Relaxed structures from a DFT study of these cases:
- interstitial O in V2AlC (P63/mmc)
- a neutral Al vacancy in V2AlC (P63/mmc)
- O trapped at a vacancy of Al in V2AlC (P63/mmc)
- a neutral C vacancy in V2AlC (P63/mmc)
- O trapped at a vacancy of C in V2AlC (P63/mmc)
- a neutral V vacancy in V2AlC (P63/mmc)
- O trapped at a vacancy of V in V2AlC (P63/mmc)
- O migration by the interstitial mechanism in V2AlC (P63/mmc)

They can include metastable forms, forms that only their symmetry keeps from distorting, and reference structures, such as a clean host or a free molecule. Many lattices were held, and may come from another functional. Learned potentials proposed many of the starting structures, and made any amorphous part.

A supercell (32 Al, 32 C, 1 O and 64 V atoms), relaxed in r2SCAN:
129
Lattice="11.5519 0 0 5.776 10.0042 0 0 0 13.1198" pbc="T T T"
C 11.552 0.003 0.011
C 10.11 2.5 0.011
C 12.992 2.499 0.013
C 12.995 7.503 -0.001
C 11.551 10.003 -0.001
V 2.903 1.667 1.124
V 5.776 1.67 1.12
V 8.651 1.668 1.125
V 11.552 1.667 1.144
V 4.334 4.169 1.124
V 7.219 4.17 1.124
V 10.101 4.181 1.124
V 13.004 4.181 1.124
V 5.777 6.668 1.124
V 8.663 6.669 1.121
V 11.553 6.669 1.133
V 14.443 6.669 1.121
V 7.228 9.159 1.125
V 10.108 9.171 1.133
V 12.997 9.171 1.134
V 15.878 9.159 1.125
Al 1.602 0.744 3.28
Al 9.952 0.744 3.28
Al 4.372 0.84 3.28
Al 7.182 0.84 3.28
O 11.553 1.668 3.28
Al 2.895 3.339 3.28
Al 5.777 3.341 3.28
Al 8.66 3.34 3.28
Al 11.553 3.517 3.28
Al 4.338 5.834 3.28
Al 7.217 5.834 3.28
Al 10.085 5.868 3.28
Al 13.021 5.868 3.28
Al 5.779 8.331 3.28
Al 8.68 8.301 3.28
Al 11.553 8.338 3.28
Al 14.427 8.301 3.28
V 2.903 1.668 5.436
V 5.777 1.67 5.44
V 8.651 1.668 5.436
V 11.551 1.668 5.415
V 4.334 4.17 5.437
V 7.219 4.17 5.437
V 10.101 4.181 5.436
V 13.003 4.181 5.436
V 5.777 6.668 5.437
V 8.663 6.669 5.439
V 11.553 6.669 5.428
V 14.443 6.668 5.44
V 7.228 9.159 5.436
V 10.108 9.171 5.428
V 12.997 9.171 5.427
V 15.878 9.159 5.436
C 11.552 0.003 6.549
C 10.11 2.5 6.549
C 12.992 2.499 6.547
C 4.335 2.503 6.571
C 7.216 2.503 6.57
C 2.891 5.004 6.571
C 5.775 5.002 6.566
C 8.66 5.004 6.57
C 11.551 5.004 6.564
C 4.332 7.499 6.57
C 7.219 7.499 6.57
C 10.108 7.503 6.562
C 12.995 7.503 6.562
C 8.665 10.003 6.564
C 11.551 10.003 6.562
C 14.438 10.003 6.564
V 1.44 0.834 7.682
V 4.331 0.831 7.695
V 7.218 0.831 7.695
V 10.108 0.834 7.683
V 2.881 3.331 7.691
V 5.775 3.335 7.698
V 8.668 3.33 7.692
V 11.551 3.332 7.683
V 4.332 5.835 7.699
V 7.218 5.835 7.699
V 10.108 5.836 7.695
V 12.993 5.836 7.695
V 5.774 8.342 7.692
V 8.664 8.337 7.695
V 11.55 8.336 7.691
V 14.437 8.337 7.695
Al 2.882 1.664 9.84
Al 5.774 1.664 9.84
Al 8.666 1.663 9.84
Al 11.55 1.666 9.84
Al 4.324 4.164 9.84
Al 7.223 4.164 9.84
Al 10.11 4.165 9.84
Al 12.99 4.165 9.84
Al 5.774 6.674 9.84
Al 8.663 6.669 9.84
Al 11.549 6.67 9.84
Al 14.436 6.669 9.84
Al 7.218 9.175 9.84
Al 10.107 9.168 9.84
Al 12.992 9.168 9.84
Al 15.881 9.174 9.84
V 1.441 0.834 11.998
V 4.331 0.831 11.985
V 7.218 0.831 11.985
V 10.108 0.834 11.997
V 2.881 3.331 11.99
V 5.775 3.335 11.982
V 8.667 3.33 11.989
V 11.55 3.332 11.998
V 4.331 5.835 11.982
V 7.218 5.835 11.982
V 10.108 5.836 11.985
V 12.993 5.836 11.985
V 5.774 8.342 11.989
V 8.664 8.337 11.985
V 11.55 8.336 11.989
V 14.437 8.337 11.985
C 4.335 2.503 13.11
C 7.216 2.503 13.11
C 2.891 5.004 13.11
C 5.775 5.002 13.114
C 8.66 5.004 13.11
C 11.551 5.004 13.116
C 4.332 7.499 13.11
C 7.219 7.499 13.11
C 10.108 7.503 13.118
C 8.665 10.003 13.116
C 14.438 10.003 13.117

A supercell (31 Al, 32 C, 1 O and 64 V atoms), relaxed in r2SCAN:
128
Lattice="11.5519 0 0 5.776 10.0042 0 0 0 13.1198" pbc="T T T"
C 2.888 0.004 0.04
C 5.776 -0.001 0.002
C 8.661 0.001 -0.001
C 1.448 2.499 0.04
C 4.319 2.494 0.046
C 10.113 2.498 0.006
C 2.888 5.003 0.002
C 4.331 7.501 -0.001
C 7.22 7.509 0.006
C 17.324 10.002 0.01
V 5.795 1.665 1.135
V 8.659 1.668 1.129
V 11.532 1.672 1.121
V 4.339 4.187 1.135
V 7.221 4.169 1.125
V 10.102 4.18 1.124
V 12.986 4.189 1.129
V 5.774 6.665 1.129
V 8.671 6.659 1.124
V 11.551 6.669 1.12
V 14.438 6.671 1.133
V 7.214 9.151 1.121
V 10.121 9.152 1.129
V 12.997 9.168 1.133
V 15.878 9.167 1.13
V 2.88 1.663 1.207
Al 4.425 0.743 3.281
Al 7.272 0.828 3.28
Al 10.19 0.836 3.28
O 2.849 1.644 3.28
Al 5.778 3.336 3.28
Al 8.668 3.338 3.28
Al 11.549 3.293 3.28
Al 2.856 3.46 3.28
Al 7.225 5.838 3.28
Al 10.11 5.837 3.28
Al 4.353 5.884 3.28
Al 12.976 5.864 3.28
Al 11.567 8.305 3.28
Al 14.46 8.349 3.28
Al 5.819 8.407 3.28
Al 8.627 8.356 3.28
V 2.88 1.663 5.354
V 5.795 1.665 5.426
V 8.659 1.668 5.432
V 11.532 1.672 5.44
V 4.339 4.186 5.426
V 7.221 4.169 5.436
V 10.103 4.179 5.436
V 12.986 4.189 5.432
V 5.774 6.665 5.432
V 8.671 6.659 5.436
V 11.551 6.669 5.441
V 14.438 6.672 5.428
V 7.214 9.151 5.44
V 10.12 9.152 5.432
V 12.997 9.168 5.428
V 15.878 9.168 5.431
C 2.888 0.004 6.521
C 1.448 2.499 6.521
C 4.319 2.494 6.515
C 5.776 -0.001 6.558
C 8.661 0.001 6.561
C 7.222 2.502 6.565
C 10.113 2.498 6.555
C 2.888 5.003 6.559
C 5.777 5.003 6.565
C 8.663 5.002 6.568
C 11.546 5.005 6.572
C 4.331 7.501 6.561
C 7.22 7.509 6.555
C 10.107 7.497 6.572
C 12.995 7.503 6.565
C 17.324 10.002 6.552
V 1.45 0.837 7.663
V 4.32 0.838 7.664
V 7.217 0.832 7.693
V 10.108 0.829 7.692
V 2.886 3.323 7.664
V 5.764 3.328 7.682
V 8.666 3.331 7.694
V 11.559 3.329 7.686
V 4.329 5.834 7.693
V 7.217 5.839 7.694
V 10.106 5.834 7.703
V 12.998 5.834 7.696
V 5.772 8.339 7.692
V 8.663 8.347 7.686
V 11.551 8.34 7.696
V 14.439 8.336 7.692
Al 2.883 1.665 9.84
Al 5.761 1.662 9.84
Al 8.661 1.665 9.84
Al 11.561 1.661 9.84
Al 4.32 4.158 9.84
Al 7.211 4.163 9.84
Al 10.113 4.16 9.84
Al 13.002 4.158 9.84
Al 5.772 6.668 9.84
Al 8.659 6.677 9.84
Al 11.551 6.669 9.84
Al 14.438 6.669 9.84
Al 7.218 9.182 9.84
Al 10.102 9.181 9.84
Al 12.995 9.17 9.84
Al 15.881 9.169 9.84
V 1.45 0.837 12.018
V 4.32 0.838 12.017
V 7.217 0.832 11.988
V 10.108 0.829 11.989
V 2.886 3.322 12.017
V 5.764 3.328 11.999
V 8.666 3.331 11.986
V 11.56 3.329 11.994
V 4.329 5.834 11.988
V 7.217 5.84 11.987
V 10.106 5.834 11.977
V 12.998 5.833 11.985
V 5.772 8.339 11.989
V 8.663 8.347 11.994
V 11.55 8.34 11.985
V 14.439 8.336 11.989
C 7.222 2.502 13.115
C 5.777 5.004 13.115
C 8.663 5.002 13.112
C 11.546 5.005 13.108
C 10.107 7.497 13.108
C 12.995 7.503 13.115

A supercell (32 Al, 31 C, 1 O and 64 V atoms), relaxed in r2SCAN:
128
Lattice="11.5519 0 0 5.776 10.0042 0 0 0 13.1198" pbc="T T T"
O -0.001 0 -0.001
C 2.881 0.001 0
C 5.775 0.001 0
C 8.67 0 0
C 1.44 2.496 0
C 4.33 2.501 0
C 7.221 2.501 0
C 10.111 2.495 0
C 2.888 5.003 0
C 5.775 5.005 0
C 8.663 5.003 0
C 11.551 5.001 0
C 7.216 7.511 0
C 10.106 7.505 0
C 12.997 7.505 0.001
C 15.886 7.51 0
V 2.886 1.667 1.13
V 5.777 1.667 1.128
V 8.668 1.667 1.129
V 4.331 4.171 1.128
V 7.222 4.171 1.128
V 10.113 4.159 1.129
V 12.994 4.16 1.128
V 5.777 6.674 1.129
V 8.658 6.68 1.128
V 11.552 6.67 1.128
V 14.447 6.678 1.126
V 10.099 9.174 1.128
V 13.006 9.174 1.126
V 15.882 9.171 1.149
V 11.555 1.673 1.152
V 7.226 9.172 1.152
Al 1.448 0.837 3.282
Al 4.334 0.838 3.281
Al 7.219 0.838 3.281
Al 10.108 0.837 3.282
Al 2.892 3.336 3.281
Al 5.777 3.337 3.279
Al 8.663 3.337 3.281
Al 11.553 3.333 3.28
Al 4.335 5.835 3.281
Al 7.22 5.835 3.281
Al 10.106 5.836 3.276
Al 12.998 5.835 3.276
Al 5.778 8.337 3.282
Al 8.662 8.341 3.28
Al 11.552 8.34 3.276
Al 14.444 8.34 3.28
V 2.89 1.669 5.43
V 5.777 1.67 5.431
V 8.664 1.669 5.429
V 11.553 1.669 5.432
V 4.334 4.169 5.431
V 7.22 4.17 5.431
V 10.108 4.169 5.427
V 12.997 4.169 5.428
V 5.777 6.67 5.429
V 8.664 6.671 5.427
V 11.552 6.671 5.426
V 14.441 6.671 5.428
V 7.221 9.172 5.432
V 10.108 9.173 5.428
V 12.997 9.173 5.428
V 15.885 9.172 5.432
C 0 0.001 6.56
C 2.889 0.001 6.56
C 5.776 0.001 6.56
C 8.663 0.001 6.56
C 1.444 2.503 6.56
C 4.332 2.502 6.562
C 7.22 2.502 6.562
C 10.107 2.503 6.56
C 2.888 5.003 6.56
C 5.776 5.003 6.562
C 8.664 5.003 6.56
C 11.551 5.003 6.558
C 4.331 7.503 6.56
C 7.22 7.503 6.56
C 10.107 7.504 6.558
C 12.995 7.504 6.557
V 1.442 0.834 7.688
V 4.33 0.833 7.692
V 7.219 0.833 7.692
V 10.106 0.834 7.688
V 2.886 3.335 7.692
V 5.775 3.335 7.693
V 8.663 3.334 7.693
V 11.55 3.335 7.691
V 4.33 5.837 7.692
V 7.219 5.837 7.693
V 10.107 5.836 7.689
V 12.994 5.836 7.688
V 5.774 8.337 7.688
V 8.663 8.336 7.691
V 11.55 8.336 7.688
V 14.437 8.336 7.69
Al 2.883 1.665 9.84
Al 5.775 1.665 9.843
Al 8.665 1.665 9.84
Al 11.549 1.669 9.838
Al 4.329 4.17 9.843
Al 7.221 4.17 9.844
Al 10.107 4.17 9.839
Al 12.992 4.171 9.839
Al 5.774 6.673 9.84
Al 8.664 6.669 9.839
Al 11.55 6.669 9.841
Al 14.435 6.67 9.839
Al 7.219 9.168 9.838
Al 10.108 9.168 9.839
Al 12.993 9.168 9.839
Al 15.879 9.169 9.837
V 1.445 0.835 11.97
V 4.321 0.831 11.993
V 7.228 0.831 11.992
V 10.101 0.834 11.967
V 2.88 3.328 11.993
V 5.775 3.335 11.992
V 8.669 3.326 11.991
V 11.55 3.331 11.99
V 4.333 5.846 11.992
V 7.214 5.846 11.991
V 10.105 5.835 11.992
V 12.996 5.835 11.992
V 5.772 8.332 11.967
V 8.659 8.338 11.991
V 11.55 8.339 11.992
V 14.441 8.338 11.99

A supercell (32 Al, 32 C, 1 O and 63 V atoms), relaxed in r2SCAN:
128
Lattice="11.5519 0 0 5.776 10.0042 0 0 0 13.1198" pbc="T T T"
C 0.008 0.004 0.008
C 5.767 0.004 0.006
C 2.887 4.992 0.006
C 4.343 2.507 0.055
C 12.984 2.507 0.056
C 8.663 9.99 0.056
V 5.786 1.686 1.101
V 8.663 1.674 1.121
V 11.54 1.688 1.102
V 4.353 4.167 1.101
V 7.229 4.173 1.126
V 10.099 4.175 1.127
V 12.973 4.168 1.105
V 5.782 6.665 1.121
V 8.665 6.658 1.127
V 11.546 6.666 1.122
V 14.439 6.672 1.126
V 7.232 9.149 1.102
V 10.096 9.15 1.105
V 12.998 9.168 1.126
V 15.881 9.169 1.128
Al 1.327 0.766 3.243
Al 4.449 0.766 3.242
Al 2.889 3.468 3.242
Al 7.251 0.842 3.281
Al 10.077 0.843 3.282
O 2.888 1.667 3.332
Al 5.777 3.335 3.276
Al 8.665 3.339 3.282
Al 11.553 3.337 3.277
Al 7.224 5.834 3.282
Al 10.106 5.835 3.282
Al 4.355 5.858 3.281
Al 12.973 5.859 3.281
Al 5.769 8.304 3.282
Al 8.666 8.336 3.277
Al 11.561 8.305 3.281
Al 14.44 8.336 3.279
V 2.887 1.666 5.421
V 5.789 1.666 5.439
V 8.664 1.669 5.443
V 11.539 1.666 5.44
V 4.338 4.18 5.44
V 7.22 4.168 5.437
V 10.107 4.168 5.437
V 12.989 4.18 5.439
V 5.777 6.668 5.443
V 8.664 6.668 5.438
V 11.551 6.669 5.442
V 14.439 6.667 5.428
V 7.212 9.159 5.44
V 10.115 9.159 5.439
V 12.993 9.171 5.428
V 15.885 9.171 5.427
C 2.887 0.001 6.552
C 1.445 2.499 6.551
C 4.328 2.498 6.55
C 7.222 2.502 6.572
C 10.105 2.502 6.571
C 5.778 5.002 6.572
C 8.663 5.001 6.565
C 11.548 5.003 6.571
C 14.439 5.003 6.566
C 7.22 7.499 6.572
C 10.107 7.499 6.572
C 12.996 7.503 6.563
C 15.882 7.503 6.562
C 11.552 10.002 6.566
C 14.439 10.002 6.562
C 17.325 10.002 6.566
V 1.445 0.834 7.688
V 4.328 0.834 7.687
V 7.218 0.83 7.697
V 10.106 0.83 7.697
V 2.886 3.33 7.686
V 5.769 3.33 7.695
V 8.663 3.334 7.697
V 11.555 3.33 7.696
V 4.328 5.836 7.698
V 7.218 5.834 7.697
V 10.107 5.834 7.697
V 12.996 5.835 7.698
V 5.772 8.337 7.697
V 8.662 8.341 7.696
V 11.552 8.337 7.698
V 14.438 8.335 7.692
Al 2.885 1.665 9.846
Al 5.759 1.658 9.849
Al 8.662 1.665 9.842
Al 4.316 4.157 9.849
Al 7.22 4.168 9.834
Al 10.104 4.168 9.833
Al 13.006 4.157 9.849
Al 5.773 6.668 9.842
Al 8.662 6.665 9.833
Al 11.549 6.667 9.841
Al 14.437 6.67 9.842
Al 10.104 9.184 9.849
Al 12.995 9.167 9.842
Al 15.879 9.168 9.842
Al 11.564 1.659 9.85
Al 7.219 9.185 9.85
V 7.209 0.83 11.987
V 10.115 0.829 11.987
V 5.797 3.347 11.967
V 8.663 3.338 11.978
V 11.528 3.348 11.967
V 4.324 5.828 11.987
V 7.223 5.833 11.978
V 10.103 5.833 11.976
V 13.001 5.828 11.986
V 5.776 8.345 11.987
V 8.664 8.309 11.967
V 11.548 8.345 11.986
V 14.438 8.335 11.991
V 1.487 0.858 12.055
V 4.285 0.858 12.053
V 2.886 3.282 12.053
C 8.663 0 13.115
C 7.224 2.506 13.107
C 10.102 2.507 13.108
C 5.783 5.002 13.107
C 8.663 5.001 13.108
C 11.543 5.003 13.109
C 4.332 7.502 13.115
C 7.222 7.494 13.108
C 10.105 7.495 13.108
C 12.993 7.501 13.114

A supercell (32 Al, 32 C, 1 O and 63 V atoms), relaxed in r2SCAN:
128
Lattice="11.5519 0 0 5.776 10.0042 0 0 0 13.1198" pbc="T T T"
C 5.774 -0.001 0.001
C 4.341 2.506 0.046
C 2.886 5 0.001
C 17.323 10.001 0.009
C 12.975 2.504 0.051
C 8.656 9.984 0.051
V 5.788 1.667 1.12
V 8.662 1.67 1.128
V 11.515 1.68 1.106
V 4.338 4.179 1.12
V 7.228 4.173 1.125
V 10.097 4.184 1.127
V 12.986 4.182 1.12
V 5.778 6.667 1.128
V 8.672 6.652 1.127
V 11.549 6.668 1.12
V 14.437 6.674 1.131
V 7.213 9.132 1.106
V 10.115 9.155 1.12
V 12.998 9.166 1.131
V 15.875 9.165 1.126
Al 2.867 1.655 1.302
O 2.886 1.666 3.18
Al 4.465 0.734 3.312
Al 7.283 0.833 3.279
Al 10.193 0.835 3.281
Al 5.784 3.339 3.28
Al 8.671 3.338 3.282
Al 11.55 3.298 3.281
Al 2.868 3.499 3.312
Al 7.226 5.84 3.282
Al 10.108 5.836 3.281
Al 4.363 5.89 3.279
Al 12.968 5.867 3.28
Al 11.565 8.297 3.28
Al 14.461 8.349 3.28
Al 5.82 8.41 3.281
Al 8.631 8.354 3.281
V 2.88 1.662 5.362
V 5.799 1.669 5.432
V 8.66 1.669 5.434
V 11.537 1.672 5.441
V 4.345 4.187 5.432
V 7.222 4.17 5.437
V 10.104 4.179 5.437
V 12.985 4.187 5.436
V 5.776 6.666 5.434
V 8.671 6.661 5.437
V 11.551 6.669 5.442
V 14.439 6.669 5.427
V 7.216 9.155 5.441
V 10.119 9.152 5.435
V 12.995 9.17 5.427
V 15.88 9.168 5.431
C 2.889 0.005 6.526
C 1.45 2.499 6.526
C 4.318 2.493 6.517
C 5.777 0 6.561
C 8.662 0 6.561
C 7.225 2.503 6.57
C 10.114 2.498 6.556
C 2.889 5.003 6.56
C 5.78 5.005 6.57
C 8.664 5.002 6.569
C 11.546 5.005 6.574
C 4.331 7.501 6.561
C 7.221 7.51 6.556
C 10.107 7.497 6.574
C 12.996 7.503 6.564
C 17.324 10.002 6.553
V 1.45 0.837 7.666
V 4.322 0.838 7.668
V 7.218 0.832 7.695
V 10.108 0.829 7.693
V 2.887 3.324 7.667
V 5.765 3.328 7.686
V 8.668 3.332 7.694
V 11.559 3.329 7.689
V 4.33 5.835 7.694
V 7.219 5.84 7.694
V 10.107 5.835 7.702
V 12.999 5.834 7.696
V 5.772 8.339 7.693
V 8.663 8.346 7.689
V 11.552 8.34 7.696
V 14.439 8.336 7.691
Al 2.881 1.664 9.839
Al 5.758 1.662 9.844
Al 8.661 1.665 9.84
Al 11.563 1.66 9.843
Al 4.318 4.156 9.844
Al 7.217 4.167 9.835
Al 10.108 4.164 9.835
Al 13.003 4.157 9.842
Al 5.772 6.668 9.84
Al 8.661 6.672 9.835
Al 11.551 6.669 9.839
Al 14.438 6.67 9.84
Al 7.219 9.184 9.843
Al 10.102 9.182 9.842
Al 12.995 9.169 9.84
Al 15.88 9.168 9.84
V 1.461 0.843 12.027
V 4.303 0.843 12.023
V 7.213 0.832 11.99
V 10.11 0.828 11.986
V 2.882 3.304 12.023
V 5.78 3.337 11.991
V 8.665 3.334 11.984
V 11.544 3.342 11.982
V 4.327 5.83 11.99
V 7.22 5.837 11.984
V 10.104 5.833 11.975
V 12.998 5.829 11.986
V 5.772 8.341 11.986
V 8.666 8.326 11.981
V 11.547 8.342 11.986
V 14.437 8.335 11.989
C 8.66 0.001 13.117
C 7.224 2.504 13.114
C 10.109 2.503 13.118
C 5.781 5.004 13.114
C 8.662 5.001 13.107
C 11.542 5.006 13.109
C 4.331 7.5 13.117
C 7.223 7.503 13.118
C 10.107 7.492 13.109
C 12.994 7.502 13.114
